Crystal	Symmetry	System	Functional	Remark	Result
ordered Sn1.5Ge0.5SiN4	No. 160	neutral Si on the N site (next to 1 Ge), 28-atom host supercell	DFT-r2SCAN	doubtful	net spin magnetisation per cell 0.250 μ_B; largest local spin magnetic moment μ_spin 0.034 μ_B
Rh5Si3	No. 55	(010) surface, 15.2 Å thick	OFR2	doubtful: it includes the strain energy of another functional's geometry	E_surf 2.12 J m⁻²